Simulation summary

With r²SCAN+rVV10, we obtain for Pt(MeCp)Me3 adsorbed on amorphous InGaZnO4 with 6.9 OH per nm² (intact molecule, surface coverage 0.86 nm^-2) (remark: partly dissociated, with a bond stretched by over 18%; one small patch, and a learned potential made the glass; the surface is metastable, as it has a lower form; a bond of the surface opens) an E_def(surface) of 1.34 eV, a molecular deformation energy on adsorption of 2.12 eV, an E_int between the deformed adsorbate and surface of -4.53 eV and a nonlocal vdW term of the adsorption energy of -0.65 eV.
Calculations on InMe3 adsorbed on bare α-Al2O3(1-102) (intact molecule, surface coverage 0.82 nm^-2) with r²SCAN+rVV10 yield an E_def(surface) of 0.65 eV, a molecular deformation energy on adsorption of 1.03 eV, an E_int between the deformed adsorbate and surface of -3.52 eV and a nonlocal vdW term of the adsorption energy of -0.49 eV.
Calculations on trisilylamine adsorbed on fluorinated bixbyite Y2O3(111), with 3.1 bridging F per nm² (intact molecule, surface coverage 0.52 nm^-2) with r²SCAN+rVV10 yield an E_def(surface) of 0.65 eV, a molecular deformation energy on adsorption of 2.25 eV, an E_int between the deformed adsorbate and surface of -4.44 eV and a nonlocal vdW term of the adsorption energy of -0.47 eV.
Calculations on Ru(EtCp)2 adsorbed on bare Al (111) (intact molecule, surface coverage 0.91 nm^-2) with r²SCAN+rVV10 yield an E_def(surface) of 0.00 eV, a molecular deformation energy on adsorption of 0.01 eV, an E_int between the deformed adsorbate and surface of -0.69 eV and a nonlocal vdW term of the adsorption energy of -0.52 eV.